{"formula": "Hf4NbMo", "sg": "Cmmm", "xc": "hybrid DFT (HSE06)", "N(E) within ~0.4 eV of E_F [states/eV per atom]": 0.764, "highest zone-center phonon frequency of the computed cell [cm-1]": 218.6, "energy relative to the composition-weighted average of Hf5Mo and Nb5Mo in their Cmmm forms [meV/atom]": 90.41}
{"formula": "hexagonal MoPt3", "sg": "#194", "xc": "WC", "N(E) within ~0.4 eV of E_F [states/eV per atom]": 0.817}
{"formula": "orthorhombic MgLaScPt2", "sg": "#22", "xc": "AM05", "N(E) within ~0.4 eV of E_F [states/eV per atom]": 0.750}
{"formula": "orthorhombic Y2ZrTaAs2", "sg": "#71", "xc": "DFT (LDA)", "N(E) within ~0.4 eV of E_F [states/eV per atom]": 0.718, "energy relative to the composition-weighted average of YZrAs and YTaAs in their I4/mmm forms [meV/atom]": 15.05}
{"formula": "monoclinic InSnBi", "sg": "#8", "xc": "DFT-PBEsol", "N(E) within ~0.4 eV of E_F [states/eV per atom]": 0.535}
{"formula": "CuSe", "sg": "C2/m", "xc": "rVV10", "N(E) within ~0.4 eV of E_F [states/eV per atom]": 0.384, "highest zone-center phonon frequency of the computed cell [cm-1]": 246.7}
{"formula": "tetragonal CuTi2Sb3", "sg": "#115", "xc": "r2SCAN+SOC", "N(E) within ~0.4 eV of E_F [states/eV per atom]": 0.697}
{"formula": "hexagonal MgTa3B8", "sg": "#191", "xc": "hybrid DFT (HSE06)", "N(E) within ~0.4 eV of E_F [states/eV per atom]": 0.205}
{"formula": "hexagonal HfZrMoN3", "sg": "#186", "xc": "optB88-vdW", "N(E) within ~0.4 eV of E_F [states/eV per atom]": 0.469}
{"formula": "tetragonal Ti4Al3Ag", "sg": "#139", "xc": "DFT (r2SCAN)", "N(E) within ~0.4 eV of E_F [states/eV per atom]": 0.892, "highest zone-center phonon frequency of the computed cell [cm-1]": 328.7, "energy relative to the composition-weighted average of TiAl and TiAg in their P4/mmm forms [meV/atom]": -9.721}
{"formula": "B2 ScRu", "xc": "WC", "N(E) within ~0.4 eV of E_F [states/eV per atom]": 0.913}
{"formula": "tetragonal HfZrZnIn", "sg": "#139", "xc": "HISS", "N(E) within ~0.4 eV of E_F [states/eV per atom]": 0.590, "energy relative to the composition-weighted average of Zr2ZnIn and Hf2ZnIn in their P4/mmm forms [meV/atom]": -8.732}
{"formula": "TiMo2AlC2 MAX phase", "xc": "LAK", "N(E) within ~0.4 eV of E_F [states/eV per atom]": 0.427}
{"formula": "AlB2-type WB2", "xc": "r2SCAN+D3(BJ)-ATM+SOC", "N(E) within ~0.4 eV of E_F [states/eV per atom]": 0.416}
{"formula": "tetragonal HfTaO4", "sg": "#109", "xc": "DFT (r2SCAN)", "N(E) within ~0.4 eV of E_F [states/eV per atom]": 0.478}
{"formula": "monoclinic Nb2CrCN2", "sg": "#6", "xc": "DFT (r2SCAN)", "N(E) within ~0.4 eV of E_F [states/eV per atom]": 0.324, "highest zone-center phonon frequency of the computed cell [cm-1]": 699.3}